Computed values

Cd3Zn3Se2Te4 [Cm] was studied in MACE-MPA-0 (machine-learned potential), where its G_Hill equals 16.46 GPa, its E_VRH equals 43.58 GPa, its Voigt-Reuss-Hill Poisson ratio ν_VRH equals 0.323, its longitudinal acoustic velocity (polycrystalline average) equals 3.430 km s⁻¹, its isotropic aggregate V_S equals 1.753 km s⁻¹ and its θ_D^el equals 186.0 K.
Within MACE-MPA-0 (machine-learned potential), Ba2YPdO6 [Fm-3m] is found to have a G_Hill of 54.68 GPa, an E_VRH of 141.1 GPa, an elastic tensor component C11 of 215.3 GPa, an elastic tensor component C12 of 60.07 GPa, an elastic tensor component C44 of 43.13 GPa and a Voigt-Reuss-Hill Poisson ratio ν_VRH of 0.290.
CrCo3Ni [Cm] was studied in PET-OMat-S (machine-learned potential), where its G_Hill equals 110.6 GPa, its E_VRH equals 266.1 GPa, its highest Γ-point phonon frequency of the simulation cell equals 251.8 cm^-1, its mixing enthalpy with respect to I4/m CrCo4 and I4/m CrNi4 equals 9.515 meV per atom, its Voigt-Reuss-Hill Poisson ratio ν_VRH equals 0.203 and its longitudinal acoustic velocity (polycrystalline average) equals 5.799 km s⁻¹.
Ca3Ga2As4 [C2/c] was studied in MACE-MPA-0 (machine-learned potential), where its G_Hill equals 27.71 GPa, its E_VRH equals 69.74 GPa, its Voigt-Reuss-Hill Poisson ratio ν_VRH equals 0.258, its longitudinal acoustic velocity (polycrystalline average) equals 4.528 km s⁻¹, its isotropic aggregate V_S equals 2.585 km s⁻¹ and its θ_D^el equals 292.9 K.
TiZnIn2 [P4/mmm] was studied in PET-OMAD-S (machine-learned potential), where its G_Hill equals 42.18 GPa, its E_VRH equals 109.3 GPa, its elastic tensor component C11 equals 136.9 GPa, its elastic tensor component C12 equals 65.83 GPa, its elastic tensor component C13 equals 64.89 GPa and its elastic tensor component C33 equals 140.0 GPa.
Cs2LiAlH6 [P-3m1] was studied in PET-MAD-S 1.6 (machine-learned potential), where its G_Hill equals 11.48 GPa, its E_VRH equals 28.22 GPa, its elastic tensor component C11 equals 34.54 GPa, its elastic tensor component C12 equals 13.54 GPa, its elastic tensor component C13 equals -0.03 GPa and its elastic tensor component C33 equals 61.03 GPa.
Within PET-OMAD-S (machine-learned potential), ordered MoGe0.5Si1.5 [P4/mmm] is found to have a G_Hill of 150.6 GPa, an E_VRH of 359.1 GPa, an elastic tensor component C11 of 402.9 GPa, an elastic tensor component C12 of 63.59 GPa, an elastic tensor component C13 of 94.28 GPa and an elastic tensor component C33 of 447.5 GPa.
ordered ZnSn0.5Si0.5O3 [R3] was studied in rigid-ion Morse (force field), where its G_Hill equals 95.91 GPa, its E_VRH equals 250.9 GPa, its elastic tensor component C11 equals 372.4 GPa, its elastic tensor component C12 equals 146.9 GPa, its elastic tensor component C13 equals 135.4 GPa and its elastic tensor component C33 equals 378.9 GPa.
Al4NP2As [Amm2] was studied in GFN1-xTB (tight binding), where its G_Hill equals 31.40 GPa, its E_VRH equals 82.02 GPa, its Voigt-Reuss-Hill Poisson ratio ν_VRH equals 0.306, its empirically estimated Vickers hardness equals 4.741 GPa, its longitudinal acoustic velocity (polycrystalline average) equals 6.334 km s⁻¹ and its isotropic aggregate V_S equals 3.348 km s⁻¹.
Mg6S2Te3Se [P1] was studied in DFT-PBEsol, where its G_Hill equals 13.95 GPa, its E_VRH equals 37.86 GPa, its Voigt-Reuss-Hill Poisson ratio ν_VRH equals 0.357, its longitudinal acoustic velocity (polycrystalline average) equals 4.351 km s⁻¹ and its isotropic aggregate V_S equals 2.054 km s⁻¹.
CaHgF4 [P4/mmm] was studied in DFT-PBEsol, where its G_Hill equals 27.35 GPa, its E_VRH equals 74.83 GPa, its elastic tensor component C11 equals 131.4 GPa, its elastic tensor component C12 equals 84.67 GPa and its elastic tensor component C13 equals 64.87 GPa.
LiMgZrAu [F-43m] was studied in PET-OMAD-S+D3(BJ) (machine-learned potential), where its G_Hill equals 51.53 GPa, its E_VRH equals 132.1 GPa, its elastic tensor component C11 equals 140.4 GPa, its elastic tensor component C12 equals 80.77 GPa, its elastic tensor component C44 equals 74.34 GPa and its Voigt-Reuss-Hill Poisson ratio ν_VRH equals 0.281.
Within MACE-MPA-0 (machine-learned potential), ZrNbMoIr [F-43m] is found to have a G_Hill of 85.05 GPa, an E_VRH of 227.4 GPa, an elastic tensor component C11 of 382.0 GPa, an elastic tensor component C12 of 157.3 GPa, an elastic tensor component C44 of 70.50 GPa and a Voigt-Reuss-Hill Poisson ratio ν_VRH of 0.337.
Pd6CuAu2Zn3 [Cmmm] was studied in MACE-MPA-0 (machine-learned potential), where its G_Hill equals 45.12 GPa, its E_VRH equals 122.2 GPa, its highest Γ-point phonon frequency of the simulation cell equals 189.4 cm^-1, its mixing enthalpy with respect to P4/mmm Pd2AuZn and P4/mmm Pd2CuZn equals 10.51 meV per atom, its Voigt-Reuss-Hill Poisson ratio ν_VRH equals 0.355 and its longitudinal acoustic velocity (polycrystalline average) equals 4.121 km s⁻¹.
CsRbCaThSe4 [P2/m] was studied in DFT-PBEsol, where its G_Hill equals 19.48 GPa, its E_VRH equals 49.26 GPa, its highest Γ-point phonon frequency of the simulation cell equals 197.0 cm^-1, its mixing enthalpy with respect to P2/m Rb2CaThSe4 and P2/m Cs2CaThSe4 equals 0.417 meV per atom, its Voigt-Reuss-Hill Poisson ratio ν_VRH equals 0.264 and its longitudinal acoustic velocity (polycrystalline average) equals 3.437 km s⁻¹.
Within SevenNet-0 (machine-learned potential), NaIn3Sb2Te2 [P-4m2] is found to have a G_Hill of 10.27 GPa, an E_VRH of 27.33 GPa, an elastic tensor component C11 of 42.73 GPa, an elastic tensor component C12 of 15.29 GPa, an elastic tensor component C13 of 21.58 GPa and an elastic tensor component C33 of 39.36 GPa.